Simulation summary

Formula & System & Functional & Height of C above the clean surface's top atoms [Å] & Distance from C to the nearest Si [Å] & Distance from C to the nearest Zr [Å] & Bader charge of C [e] \\
\hline
C* on Si-terminated ZrSi$_2$(021) & axes c < a < b, 1.6 C atoms/nm², most stable site & rev-vdW-DF2 & 0.11 & 1.80 & 2.35 & -2.16 \\